Computed values

Compound, Symmetry, Case, Method, Remark, Result
amorphous In-Ga-Zn-O (In:Ga:Zn = 1:1:2), -, "In atom (bonded to 5 O; to 6 O without the defect; 2.67 Å from the defect) at an O vacancy (charge 0; the missing O was bonded to 2 In, 1 Ga and 1 Zn; nearest metals Ga at 1.6 Å, In at 1.9 Å, Zn at 2.3 Å, In at 2.7 Å and Ga at 3.0 Å)", DFT (r2SCAN), not checked against measurements; a learned potential made the glass; includes a lasting rearrangement of the glass; with the core hole its sign may differ, initial-state contribution to the In 1s binding energy shift from the average over In atoms in the defect-free film 0.02 eV; initial-state indium 1s core-electron binding energy minus that of the same atom without the defect 0.10 eV
amorphous In-Ga oxide (In:Ga = 2:1), -, "Ga atom (with a share of the trapped electrons; neighbours O at 1.88, 1.91 and 1.92 Å; nearest metal In at 2.65 Å; 3.42 Å from the defect) at interstitial H (charge -1; as a hydroxyl; nearest metals In at 2.4 Å, Ga at 2.4 Å, In at 2.6 Å, In at 2.6 Å and In at 3.1 Å)", DFT (r2SCAN), "not checked against measurements; a learned potential made the glass; metals trap two of the electrons, and in HSE06 such forms are almost never as stable as charge +1; includes a lasting rearrangement of the glass; without the cell's charged background, about 0.2 eV higher per unit of positive charge; with the core hole its sign may differ", initial-state contribution to the Ga 1s binding energy shift from the average over Ga atoms in the defect-free film 0.04 eV; initial-state gallium 1s core-electron binding energy minus that of the same atom without the defect 0.15 eV
amorphous SiO_x network with stoichiometry x = 1.75 (represented by Si40O70), -, "one He atom, at one cell's bottleneck, in a ring of 7 Si and 6 O atoms, centred 2.45 Å from the nearest atom of the undisturbed glass, closest contact He to O 2.52 Å", r2SCAN+rVV10, the glass is a bond-switching model, "hop length d over the migration barrier 3.1 Å; max. net displacement of a matrix atom in the diffusion jump 0.1 Å; single-hop migration barrier from the shallower site (coarser settings) 0.03 eV; migration energy Em for that individual jump from its deeper side, computed with coarser settings 0.10 eV"
Ni_2 on a bare (110)-oriented rutile TiO2 substrate, -, "most stable structure located, not reacted with the substrate", DFT (PBEsol), the same calculation in r2SCAN+rVV10 missed its lab check; depends on the slab's thickness, "per-atom dissociation energy of the supported cluster into isolated adatoms 0.16 eV; ΔE for detaching one adatom to infinite separation on the surface 0.32 eV; E_f/atom, referenced to the bulk metal 2.12 eV; binding energy per atom relative to free atoms (positive = bound) 3.34 eV"
gaseous Mg(NEtMe)2, -, name: bis(ethylmethylamido)magnesium, binary-encounter-Bethe (BEB) theory on G0W0 levels//ωB97X-D3(BJ), not checked against measurements, total electron impact ionisation cross-section at 50 eV 25.5 Å²; total electron impact ionisation cross-section at 70 eV 26.6 Å²; total electron impact ionisation cross-section at 100 eV 25.6 Å²; total electron impact ionisation cross-section at 200 eV 20.0 Å²; total electron impact ionisation cross-section at 500 eV 11.6 Å²; total electron impact ionisation cross-section at 1000 eV 6.96 Å²
AlF3, -, "recoiling F atom, α-AlF3 structure, bonded to 2 Al, 176-atom cell at 0 K, kicked about 3° off the line of one of its bonds, away from that neighbour, 29° from pointing at a bonded neighbour, 57° from the c axis, on a line that passes 0.8 Å from the F atom 5.0 Å ahead", r2SCAN molecular dynamics, -, "largest single-atom E_kin excluding the struck atom, following a recoil of 35.7 eV 8.9 eV; largest single-atom E_kin excluding the struck atom, following a recoil of 39.1 eV 9.5 eV; largest single-atom E_kin excluding the struck atom, following a recoil of 42.8 eV 10.1 eV"
diamond (C), -, "substitutional boron atom paired with a substitutional aluminum atom (BC–AlC), charge +1, spin 1/2, about Cs symmetry, nucleus: C with 4 C at 1.53 to 1.54 Å, 2.37 Å from the atom with the most spin, mean of 2 alike", hybrid DFT (HSE06), probably depends on the cell's size, isotropic ¹³C hyperfine coupling constant 10.6 MHz; dipolar ¹³C hyperfine coupling constant T (A∥ = a_iso + 2T) 5.12 MHz; ∫(ρ↑ − ρ↓) dV over the atom's Voronoi cell 0.034 electrons; s contribution to the site's PAW-sphere spin magnetisation 0.002 electrons; Np↑ − Np↓ in the atom's PAW sphere 0.025 electrons
bare α-Al2O3(1-102), -, "ordered monolayer of the thiol C10H5F17S (R-SH → RS* + H*, R = 1H,1H,2H,2H-perfluorodecyl, H* on a surface anion), 3.08 molecules per nm², 3 per cell", rev-vdW-DF2, this kind of calculation missed its lab check, "monolayer height, measured from the uncoated surface's highest atom to the molecules' highest atom with H omitted 12.8 Å"
Al4Sb3As, P-43m, "Sn on Sb's site, an ordered alloy", DD-RSH-CAM, a charge may not be stable; this method missed its lab check, highest thermodynamically stable charge state 1 e
a-InGaO (In:Ga = 1:2), -, "O atom (bonded to 2 In and 2 Ga; 4.00 Å from the defect) at interstitial H (charge -1; as H on metal; nearest metals In at 1.8 Å, Ga at 2.3 Å, Ga at 2.5 Å, In at 3.0 Å and In at 3.1 Å)", DFT (r2SCAN), such values missed their lab check; a learned potential made the glass; usually not the lowest form at this charge, ¹⁷O QCC (C_Q) -2.98 MHz; EFG asymmetry parameter η 0.79
Ge dangling-bond defect of the Ge_2O≡Ge type near the interface of SiO2 on Ge(001), -, "0.6 Å into the Ge from interface 1, total charge +1, reaction: Ge-H → bare Ge + H in a nearby bond", HISS, "one path at one site in one model; a carrier stays in the bands, so the reacting atoms have another charge; not checked against measurements", "energy barrier from the initial state to the transition state 2.14 eV; activation energy for the reverse reaction, Ea,r 0.61 eV; energy change of the reaction (products minus reactants) 1.53 eV"
bare (100) surface of TiC, -, "ordered monolayer of the thiol C4H10S (R-SH → RS* + ½ H2, R = butyl), Γ = 5.36 molecules nm⁻², 1/cell", rev-vdW-DF2, this kind of calculation missed its lab check, "monolayer height, measured from the uncoated surface's highest atom to the molecules' highest atom with H omitted 6.5 Å"
H3O⁺-mediated Sn–O bond hydrolysis in Sn(OH)–OSnOH (SnO cluster model) in aqueous solution, -, hydrolysis in 1 M etchant with 3 extra explicit solvent waters, ωB97M-V/SMD//B3LYP-D4, "this method missed its lab check; the change with temperature is unreliable; rough, as its top isn't a saddle; the metal has fewer neighbors than in many solids, so may react far more easily than its film; the metal may hold too few waters; ωB97M-V's barriers on metals are below measured ones; forms with a further bridge, which can be much lower, were left out", Δ‡G at 80 °C (greatest increase from the reactants or any preceding local minimum) 38.4 kJ mol⁻¹; lg(k/s⁻¹) per bond from Eyring theory at 80 °C and c(etchant) = 1 mol/L 7.2; Δ‡G at 160 °C (greatest increase from the reactants or any preceding local minimum) 38.8 kJ mol⁻¹; lg(k/s⁻¹) per bond from Eyring theory at 160 °C and c(etchant) = 1 mol/L 8.3
ordered Hf0.5Zr0.5O2, "Pc, #7", "strontium-on-hafnium substitution paired with a magnesium-on-hafnium substitution (SrHf–MgHf), polar orthorhombic phase, Hf and Zr in alternate (001) planes, charge 0, atom: O with 1 O at 1.51 Å, 1 Mg at 1.99 Å, 1 Zr at 2.23 Å and 1 Sr at 2.90 Å, 2.0 Å from the defect", HSE06 ΔSCF on r2SCAN geometries, such values missed their lab check, O 1s core-level shift relative to the same site in the perfect crystal 2.45 eV; O 1s XPS chemical shift vs. the mean of all oxygen sites in the defect-free crystal 2.21 eV
amorphous Al2O3 capacitor with W(110) electrodes and 6.2 excess O atoms per nm², -, Al atom (bonded to 3 O at 1.73 to 1.78 Å and 1 N at 1.84 Å; bonded to the added N; 3.0 Å into the amorphous Al2O3 from the electrode's outer plane) at N on O's site (1.2 Å outside the electrode's outer plane) in a stack, LAK ΔSCF on r2SCAN geometries, "atoms' shifts narrowly missed their lab check; one small model of the interface; the stack has a lower, rebuilt form; the shift's zero is unsure by a few tenths of an eV; the frozen core made Al's shifts 12% off in test molecules", ΔBE(Al 2p) vs. the defect-free a-Al2O3 average at 3–5.5 Å from the metal -1.19 eV
gaseous TiCpBr3, -, name: tribromo(cyclopentadienyl)titanium, G0W0@ωB97X-D3(BJ)//ωB97X-D3(BJ), not checked against measurements, "EB of occupied level 1 (numbered from the HOMO, degenerate levels grouped) 9.4 eV; EB of occupied level 2 (numbered from the HOMO, degenerate levels grouped) 9.8 eV; EB of occupied level 3 (numbered from the HOMO, degenerate levels grouped) 10.9 eV; EB of occupied level 4 (numbered from the HOMO, degenerate levels grouped) 11.2 eV; EB of occupied level 5 (numbered from the HOMO, degenerate levels grouped) 11.5 eV; EB of occupied level 6 (numbered from the HOMO, degenerate levels grouped) 11.8 eV"
bare Ru(0001), -, "ordered monolayer of the alkyne C12H5F17 (R-C≡CH → RCC* + ½ H2, R = 1H,1H,2H,2H-perfluorodecyl), 2.65 molecules per nm², 1 per cell", r2SCAN+rVV10 on rev-vdW-DF2 geometries, this kind of calculation missed its lab check; such changes were mostly too negative, WF shift vs. uncoated substrate 0.42 eV
"Ru/o-HfO2/Ru stack in short circuit ((111)-oriented Pca2_1 film, (0001)-oriented metal)", -, "6 cation planes thick, hcp Ru strained to fit the film, abrupt single-domain model, polarization counted from cubic fluorite, with 1/2 O added for each outermost cation at its top interface, polarized toward the top interface", r2SCAN+rVV10, not checked against measurements, change in electron barrier height at the top interface relative to the stoichiometric interface 0.46 eV
"the aqueous conversion of [Ca(C2H3O2)(OH)(H2O)4] (distorted capped octahedral, singlet, ligand bound by 2 carboxyl O) to [Ca(C2H3O2)(OH)(H2O)3] (octahedral, singlet, ligand bound by 2 carboxyl O)", -, "balanced by liquid water; ligand, in any protonation state: acetate", ωB97M-V/SMD//B3LYP-D4 with no outer waters, not checked against measurements, standard ΔG at 25 °C -4.6 kJ mol⁻¹
the product complex of the gas-phase abstraction Ru(EtCp)2 + F → Ru(cyclo[C(CH2CH2)CHCHCHCH])(EtCp) + HF, -, doublet, PBE0-D3(BJ)//ωB97X-D3(BJ), not checked against measurements, enthalpy relative to the separated reactants at 298 K -173.3 kJ mol⁻¹
bare bixbyite In2O3(111), -, "recoil ejection of In from the surface, T = 0 K, cell area A = 1.78 nm², outward recoil ⊥ surface, In bound to 5 substrate O atoms, height −0.87 Å relative to the topmost atom", DFT (r2SCAN), -, mean d_In-O to the surface prior to the kick 2.17 Å; Bader charge on the kicked In atom before the kick 1.88 e; mean partial charge from Bader analysis on the oxygen attached to it before momentum transfer -1.25 e
Ta4N5, I4/m, "dissolved Li, rich limits set by the pure elements or spontaneous vacancies, ignoring other compounds", RPBE on r2SCAN geometries, not checked against measurements; this route is in doubt, "equilibrium interstitial diffusion activation energy Q in the Ta-rich limit, measured from its lowest-energy site 5.09 eV; equilibrium interstitial diffusion activation energy Q in the N-rich limit, measured from its lowest-energy site 5.88 eV"
amorphous InGaZnO4 cooled from the melt at 3 K/ps, -, "In atom (neighbours O at 2.01, 2.02, 2.12, 2.33 and 2.43 Å; nearest metal In at 3.14 Å; 3.89 Å from the defect) at interstitial H (charge +1; as a hydroxyl; nearest metals Ga at 2.3 Å, Ga at 2.6 Å, In at 2.8 Å, Zn at 2.9 Å and In at 3.0 Å)", DFT (r2SCAN), "not checked against measurements; a learned potential made the glass; includes a lasting rearrangement of the glass; without the cell's charged background, about 0.2 eV higher per unit of positive charge; with the core hole its sign may differ", initial-state contribution to the In 1s binding energy shift from the average over In atoms in the defect-free film -0.01 eV; initial-state indium 1s core-electron binding energy minus that of the same atom without the defect 0.49 eV
gaseous LaCl3(SMe2), -, name: trichloro(dimethyl sulfide)lanthanum, G0W0@ωB97X-D3(BJ)//ωB97X-D3(BJ), not checked against measurements, "EB of occupied level 7 (numbered from the HOMO, degenerate levels grouped) 14.1 eV; EB of occupied level 8 (numbered from the HOMO, degenerate levels grouped) 15.5 eV; EB of occupied level 9 (numbered from the HOMO, degenerate levels grouped) 15.9 eV; EB of occupied level 10 (numbered from the HOMO, degenerate levels grouped) 16.4 eV; EB of occupied level 11 (numbered from the HOMO, degenerate levels grouped) 20.8 eV; EB of occupied level 12 (numbered from the HOMO, degenerate levels grouped) 22.8 eV"